DFT results

* reduced-density amorphous InGaZnO₄ (ρ = 4.75 g cm⁻³), O atom (bonded to 2 In and 1 Ga; 3.09 Å from the defect) at interstitial H (charge -1; as a hydroxyl; nearest metals Ga at 2.4 Å, Zn at 2.7 Å, In at 2.7 Å, In at 2.9 Å and Ga at 2.9 Å): r2SCAN meta-GGA (remark: not checked against measurements; a learned potential made the glass; it may ionize in a larger cell; metals trap two of the electrons, and in HSE06 such forms are almost never as stable as charge +1; without the cell's charged background, about 0.2 eV higher per unit of positive charge; with the core hole its sign may differ) initial-state O 1s core-level shift (CLS) from the mean O binding energy in the defect-free film -0.12 eV, initial-state oxygen 1s core-electron binding energy minus that of the same atom without the defect 0.00 eV
* monoclinic ZrHfO₄ in Pc, Hf-site Au, an ordered alloy, in its lowest form at each charge: HSE06 hybrid DFT (remark: not checked against measurements) P_min (q = -1, EF at VBM), lowest principal value of the elastic dipole tensor Pij (P > 0 for expansion) -8.0 eV, middle of the three eigenvalues of the elastic dipole P, charge state q = -1, Fermi level pinned at the VBM, P > 0 for expansion 1.1 eV, largest elastic dipole eigenvalue at charge -1, Fermi energy at the valence-band maximum (positive if the lattice expands) 10.8 eV
* free-standing θ-Al₂O₃(001) slab (C2/m) with 6 cation layers, indexed on a 11.8 × 2.9 × 5.6 Å cell, at +2% biaxial strain, bare: PBEsol on r2SCAN+rVV10 geometries (remark: not checked against measurements) surface energy σ (mean of both faces, relative to the equally strained crystal) 1.85 J/m², energy relative to the bulk α (corundum, R-3c) phase without strain 448.4 meV per cation, energy of the equally strained crystal that it was cut from relative to the bulk α (corundum, R-3c) phase without strain 105.3 meV per cation, magnitude of the vacuum-level offset between the two faces 0.00 eV
* gas-phase dissociation GeMeEt⁻ → GeEt⁻ + CH3: ωB97M-V//ωB97X-D3(BJ) (remark: not checked against measurements) reaction energy for dissociation at 0 K 2.49 eV
* cubic Ta in Im-3m, unsupported Ø 0.46 nm nanowire with [100] axial orientation, made, 3 atoms per repeat: PBEsol + non-self-consistent spin-orbit coupling on rescaled r2SCAN geometries (remark: functionals differ widely on its moments) electronic density of states at the Fermi energy, N(EF) 1.16 states/(eV atom)
* dehydrated amorphous SiO₂ with strained, exposed Si sites and 1.4 free OH/nm², N atom (in C4H13N2Si; bonded to 2 C and Si; one of 2 alike) of reacted SiH(NMe2)3 (split into C4H13N2Si (on O) and C2H6N (on Si)), coverage 0.69 per nm²: HSE06 ΔSCF on r2SCAN+rVV10 geometries (remark: not checked against measurements; one small patch, and a learned potential made the glass; the surface is metastable, as it has a lower form; other products may be lower) ΔEB(N 1s) relative to gas-phase 3DMAS (N bound to 2 C and Si) 0.40 eV
* uncharged aqueous species [PtCl₄(H₂O)₂], octahedral, singlet: ωB97M-V/SMD//B3LYP-D4 with no outer waters intrinsic atomic orbital partial charge on platinum 1.31 e, mean IAO partial charge on the Cl ligands -0.44 e, mean IAO fragment charge per aquo ligand 0.22 e, most positive IAO partial charge among the hydrogen atoms 0.452 e
* dimerized Si(100) (2×1) with a single F chemisorbed on every dimer atom, one impact of a neutral 25 eV Ar atom, incident along the normal, on a line that passes 1.31 Å from Si 2.5 Å below the top and 0.63 Å from Si 3.9 Å below the top, slab at 0 K, depths below the host's highest atom, negative above it: r2SCAN molecular dynamics (remark: one trajectory, not a mean) projectile–nearest-atom separation at 524.6 fs 2.55 angstrom
* Mo in Im-3m, r2SCAN structure: DFT (PBEsol) product of bulk resistivity and electron mean free path, ρ₀λ, for constant mean free path 6.03 ×10⁻¹⁶ Ω m²
* W_3 cluster on the clean Ti-terminated TiN(111) surface, lowest form found, unreacted with the surface: DFT (PBEsol) (remark: the same calculation in r2SCAN+rVV10 missed its lab check; includes a change of the slab's own moment; the program warned about an electronic state; the slab's magnetism may be an artefact) energy released per atom when isolated adatoms aggregate into the cluster (positive if exothermic) 1.10 eV, E_detach (one atom to an isolated adatom) 1.56 eV
* F at the [1-210](10-11) STGB in hcp Ru (tilt axis [1-210], boundary plane (10-11)), one solute atom per 0.66 nm²: RPBE (remark: only its sign in r2SCAN was checked against measurements) Δ(2γ_int) per solute atom in the Rice-Wang model, solute at its most stable site on either fracture surface (negative = embrittling) -4.39 eV
* hydroxylated m-ZrO₂(-111) surface (4.5 bridging OH/nm²), reaction O-H* + HfCpCl3 → O-HfCl3* + CpH (HfCpCl3 = trichloro(cyclopentadienyl)hafnium), 1.33 nm² cell, gas at 10 Pa: transition-state theory on r2SCAN+rVV10 (remark: this method missed its lab check on sticking probabilities; a higher saddle may lie on the way) log10 of the backward rate constant (s⁻¹) at 250 °C 9.5, log10 of the reaction probability at 250 °C 0.0
* hydroxylated monoclinic HfO2(-111), with 2.3 terminal OH and 2.3 bridging OH per nm², band of the bend of OH bonded to two Hf (the 2nd highest in wavenumber of 5 such; one mode per cell) at the reacting site after the step O-H* + HfBr4 → O-HfBr3* + HBr, 1.3 nm² cell: rev-vdW-DF2 (remark: not checked against measurements; the product may have lower forms) infrared band strength per cell for out-of-plane polarisation 13 km/mol
* β-Si₃N₄(0001) with surface group densities of 6.0 nm⁻² for NH₂ and 6.0 nm⁻² for NH, etch step (*N)2SiF2 + H2S(g) → (*N)SiF2(SH) + *NH (H2S breaking the Si-N back bond; once the site has reacted with 1 HF; the site also has a dative bond to *NH2), 1.50 nm² cell: r2SCAN+rVV10 (remark: charges from the smooth valence density) q_Bader(reacting N) at the TS -2.09 e, q_Bader(reacting Si) at the TS 3.10 e, q_Bader(reacting S) at the TS -0.39 e, q_Bader(reacting H) at the TS 0.27 e
* hexagonal MoP in P-6m2, Mo-site Al: r2SCAN meta-GGA (remark: not checked against measurements) E_sol(Al), μ_Al = E_bulk(Al), μ_Mo = E_bulk(Mo) 2.33 eV
* the aqueous equilibrium [Ni(H2O)6]²⁺ + C6H4O2²⁻ ⇌ [Ni(C6H4O2)(H2O)4] + 2 H2O, ligand, in any protonation state: catecholate: PBE0-D3(BJ)/SMD//B3LYP-D4 with 12 explicit outer waters (remark: the same calculation in ωB97M-V/SMD missed its lab check; the method's mean absolute error on like measurements is 2.2 log units) decadic logarithm of the complexation constant at 25 °C 16.2
* one Ir atom on free-standing monolayer 1H-MoS2 with two neighbouring S vacancies in the upper face, where it lands from above: r2SCAN+rVV10 (remark: this method missed its lab check) out-of-plane position relative to the sheet center plane 1.82 angstrom
* coincidence interface of Si-terminated CoSi2(111) with Al-terminated α-Al2O3(0001), matched at 7:4 surface cells, rotated by 19.1°, Al2O3 strained by 4.5% and 4.5%: r2SCAN meta-GGA (remark: this method missed its lab check; an idealized interface; the partner is strained, as a thick film wouldn't be; a thicker oxide gives another form and work of separation) work of separation along the original interface plane, each face keeping its interfacial atoms 0.87 J/m²
* rupture of the Sn–N bond of Sn(OH)₃-NHSn(OH)₃ (a molecular model of the oxidised surface of tin nitride) by the HF₂⁻ anion in water, 3 further explicit waters, etchant at 1 mol/L, a path on which the metal first binds the new group: r2SCAN-D4/SMD//B3LYP-D4 (remark: this method missed its lab check; the change with temperature is unreliable; the metal has fewer neighbors than in many solids, so may react far more easily than its film; the metal may hold too few waters; ωB97M-V's barriers on metals are below measured ones; forms with a further bridge, which can be much lower, were left out) log10 of the pseudo-first-order Eyring rate constant per bond in s⁻¹ at 80 °C and 1 mol/L etchant 3.9
* clean rutile TiO₂(110) surface, reaction Ti(CF3COO)2* + CF3COOH(g) → Ti(CF3COO)3* + H* (on O) at a top Ti atom (originally bonded to 5 O), 1.15 nm² cell: RPBE//r2SCAN+rVV10 (remark: not checked against measurements; a state may be metastable; sensitive to the slab's thickness) reaction energy for uptake of the ligand -0.08 eV
* pair of neutral He and Ru atoms in vacuum, lowest electronic state found, classical scattering by the repulsive part of the potential, by centre-of-mass energy: scalar-relativistic LDA (remark: not checked against measurements) diffusion cross-section Q⁽¹⁾ at E = 100 eV 1.51 Å², diffusion cross-section Q⁽¹⁾ at E = 300 eV 0.793 Å², diffusion cross-section Q⁽¹⁾ at E = 1000 eV 0.330 Å², diffusion cross-section Q⁽¹⁾ at E = 3000 eV 0.117 Å²
* tetragonal rutile SnO₂, Sn-site Mo, with the pure elements as reservoirs: rev-vdW-DF2 with HSE06 band edges (remark: not checked against measurements) formation energy for EF in the middle of the band gap -2.01 eV, stable charge state q at midgap EF 2 e
* Te-doped anatase TiO₂ (4 Te replacing Ti per 8 f.u.), one quasi-random cell, stress-free, space group P1, the ideal anatase cell's axes a ≤ b: r2SCAN+rVV10 (remark: not checked against measurements; the anatase cell is partly reconstructed; functionals give different forms of the anatase cell; the cell is polar, so this may be a frozen ferroelectric's response; includes local shifts around the defects) ionic polarisation using formal charges 28.7 μC cm⁻²
* reaction Ti(N(CH3)2)2Cl2* → Ti(N(CH3)2)Cl2* + N(CH3)2* on Si-terminated C54-TiSi2(111): rev-vdW-DF2 (remark: this method missed its lab check) activation barrier relative to the adsorbed reactant 0.32 eV, transition-state energy referenced to the vapor-phase reactant -1.42 eV